PET-MAD-S 1.6 (machine-learned potential) run on orthorhombic TiWO₄ in Pmn2₁, +3.6% shear strain between [010] and [001] finished: energy relative to the unstrained cell = 10.97 meV/atom, shear stress = 8.992 GPa
DFT-PBEsol run on wurtzite germanium carbide, at 1.5 GPa finished: lowest optical phonon at the zone centre (negative if imaginary) = 149.7 cm⁻¹
DFT (r2SCAN) run on monoclinic Mo₂WGeSi₅ in Cm, -3.6% uniaxial strain along [010], other dimensions held finished: mean distance to the nearest neighbour = 2.553 Å, shortest distance from Ge to its first shell of neighbours = 2.579 Å, longest distance from Ge to its first shell of neighbours = 2.660 Å
hybrid DFT (HSE06) run on orthorhombic CuY₂KS₄ in Cmcm, -1% biaxial strain in the (001) plane finished: computed smallest direct gap = 1.956 eV
DFT-PBE run on monoclinic Al₂Ga₃InN₆ in Cm, +3.38% shear strain between [100] and [010] finished: mean distance to the nearest neighbour = 1.939 Å, shortest distance from N to its first shell of neighbours = 1.869 Å, longest distance from N to its first shell of neighbours = 2.176 Å
PET-MAD-S 1.6 (machine-learned potential) run on orthorhombic Ge₇Si in Pmm2, +3% biaxial strain in the (100) plane finished: lowest optical phonon at the zone centre (negative if imaginary) = 75.82 cm⁻¹
DFT-PBEsol run on monoclinic SnSiGe₂ in Pm, +1% uniaxial strain along [001] finished: lattice constant a = 7.129 Å, lattice constant b = 4.109 Å, lattice constant c = 10.16 Å, density = 4.889 g/cm³, mean distance to the nearest neighbour = 2.466 Å, shortest distance from Sn to its first shell of neighbours = 2.599 Å
DFT (r2SCAN) run on monoclinic Zn₃Cd₂Se₂Te₃ in Cm finished: hole mass (harmonic mean over directions) = 0.237 m_e
DFT-PBEsol run on InBSb2 in P3m1, at 3 GPa finished: volume = 24.0 Å³/atom
DFT-PBE run on MgCuO2 in P-6m2 finished: energy of formation = -1.59 eV/atom
PET-OMat-S (machine-learned potential) run on rhombohedral Cu₂Pt₂Co in R3m finished: lowest optical phonon at the zone centre (negative if imaginary) = 43.63 cm⁻¹
DFT-PBEsol run on matlockite (PbFCl) in P4/nmm, at 6 GPa finished: mean electron mass = 0.38 m_e
DFT-PBEsol run on tetragonal SnSi₅ in I4̄m2, on the lattice of GeSi5 (remark: doubtful: differences from other cells or methods may come from unequal k-meshes, smearings or other settings; without LO-TO splitting) finished: top optical phonon = 521 cm-1
DFT-PBEsol run on monoclinic Co₂Pd in C2/c finished: density of states within about 0.2 eV of the Fermi level = 0.983 states/eV per atom, spin polarisation near the Fermi level = -72.59 %, largest spin moment on one atom = 1.770 μB
GFN1-xTB (tight binding) run on rhombohedral GeSi₇ in R3 finished: density of states within about 0.2 eV of the Fermi level = 0.116 states/eV per atom
DFT (r2SCAN) run on monoclinic Pt₂TiHfS₈ in C2/m finished: density = 5.879 g/cm³, mean distance to the nearest neighbour = 2.425 Å, lattice constant a = 11.90 Å, lattice constant b = 7.200 Å, lattice constant c = 7.086 Å, β of the conventional cell = 125.7 °